First-principles data

Crystal, Space group, Case, Method, E_vac − E_F [eV]
orthorhombic Al₄Co, #74, "(001) surface, non-spin-polarized", DFT-r2SCAN, 3.97
rhombohedral Hf₂N₃Y₂, #166, (011̄5) surface, r2SCAN+rVV10, 2.83
Ni2Pt3, P-1, (012) surface, DFT-r2SCAN, 5.00
trigonal C₃NbTi₂, #164, (011̄2) surface, DFT-r2SCAN, 3.93
cubic La₂PRh₆, #225, (111) surface, DFT-r2SCAN, 3.80
MnFe3, P4/mmm, (102) surface, DFT-r2SCAN, 4.62
orthorhombic Rh₄ScSi₂, #62, (010) surface, DFT-r2SCAN, 4.46
PrRh2Zn4, P42/mnm, (211) surface, DFT-r2SCAN, 3.97
tetragonal Si₂Ti₃, #127, (211) surface, DFT-r2SCAN, 4.02
monoclinic InSr₂Zn₂, #15, (111̄) surface, DFT-r2SCAN, 2.94
hexagonal OsTa₂V₃, #194, (101̄0) surface, DFT-r2SCAN, 4.31
tetragonal Nb₃Te₂, #139, (001) surface, r2SCAN+rVV10, 3.90
monoclinic In₃S₂Se₂, #12, (401̄) surface, DFT-r2SCAN, 4.33
hexagonal LaLi₃Pd₂, #191, (101̄1) surface, DFT-r2SCAN, 2.62
rhombohedral CoFe₃Ga, #166, (112̄0) surface, DFT-r2SCAN, 4.67
orthorhombic Ga₂IrNi₅, #55, (041) surface, DFT-r2SCAN, 4.83
cubic IrTi₆Zn, #200, (312) surface, DFT-r2SCAN, 3.54
ScZr2Co, Pnma, "(010) surface, no spin", DFT-r2SCAN, 3.05
monoclinic IrO₆ScSr₂, #12, (111) surface, DFT-r2SCAN, 4.89
monoclinic As₂Ni₃Zr, #12, "(113̄) surface, non-spin-polarized", r2SCAN+rVV10, 4.61
Sc3BC3, P4/mmm, (110) surface, DFT-r2SCAN, 3.76
γ-AlTi, -, (100) surface, DFT-r2SCAN, 4.38
Sc3ZnO, Pm-3m, (211) surface, DFT-r2SCAN, 3.58
Hf2Zr2O, C2/m, (111) surface, DFT-r2SCAN, 3.79
triclinic C₁₆ScTa₈Ti₇, #2, (013) surface, DFT-r2SCAN, 3.68
Mn6AlGe, P4/mmm, (112) surface, DFT-r2SCAN, 4.43
orthorhombic Ge₅Ti₆, #72, (101) surface, r2SCAN+rVV10, 4.15
orthorhombic Al₅Co₆Fe, #65, (131) surface, RPBE, 4.25
Ti5Ir, Cmmm, (100) surface, DFT-r2SCAN, 3.59
Sc4InN3, P63/mmc, (10-12) surface, DFT-r2SCAN, 3.07
tetragonal B₄Th, #127, (211) surface, r2SCAN+rVV10, 3.88
MoSi2-type Ti₂Zn, #139, (110) surface, DFT-r2SCAN, 4.37